First-principles data

Q: What does DFT-r2SCAN give for Sc at the Σ17 (530)[001] symmetric tilt grain boundary in bcc Mo (substituting for Mo, 1.15 solute atoms per nm²)?
A: The shortest Sc-Mo contact is 2.74 Å, the net Bader charge of the Sc solute atom is 1.43 e and the increase in normal expansion over the pure, solute-free grain boundary is 0.04 Å.